First-principles data

HSE06 predicts that chalcopyrite magnesium germanium diarsenide has a calculated widest gap near the Fermi level of 1.511 eV and a calculated gap between filled and empty levels of 1.511 eV. LDA predicts that a neutral As interstitial in Ga3Al2N2As3 (Cm) (40-atom cell, from the pure elements) (remark: doubtful: it includes the strain energy of another functional's geometry) has a formation energy of 1.88 eV. r2SCAN gives a neutral nickel vacancy defect (Vac(Ni)) in NiMg3O4 (Cmmm) (32-atom supercell) (remark: doubtful) a calculated widest gap near the Fermi level of 1.587 eV. HSE06 gives a neutral gallium vacancy defect (Vac(Ga)) (4-fold site) in SnGa3Cu4Sr2 (P-4m2) (30-atom supercell) a density of states within about 0.4 eV of the Fermi level of 0.377 states/eV per atom. HSE06+D3 gives a sheet of PbCa2I6 (P-31m) (3-layer slab) a calculated smallest direct gap of 4.139 eV. MACE-MPA-0+D3(BJ) (machine-learned potential) predicts that VCsSe3 (C2221) has a volume of 27.9 Å³ per atom. BEEF-vdW predicts that Cr substituting for Mo (12-fold site) in Mo3B2 (P4/mbm) (1 in 18) has a density of states within about 0.4 eV of the Fermi level of 0.565 states/eV per atom. HSE06 predicts that nickel incorporated on the iridium sublattice (Ni(Ir)) in Pt3Ir (Pm-3m) (1/8 substitution) has a density of states within about 0.4 eV of the Fermi level of 1.052 states/eV per atom. r2SCAN gives SrLa4Te5 (I4/mmm) a density of states within about 0.2 eV of the Fermi level of 0.612 states/eV per atom. MS0 gives a neutral gallium-on-indium antisite defect (Ga(In)) (site 2 of 5) in Ga3In5P6As2 (Pm) (32-site supercell, all Δμ = 0 relative to the elemental phases) (remark: doubtful: it includes the strain energy of another functional's geometry) a formation energy of -0.23 eV. SevenNet-0+D3(BJ) (machine-learned potential) gives Sr8Si3GeO16 (P1) a volume of 14.3 Å³ per atom. rVV10 predicts that GeSiS3 (P21/c) has a lowest optical phonon at the zone centre (negative if imaginary) of 52.93 cm⁻¹.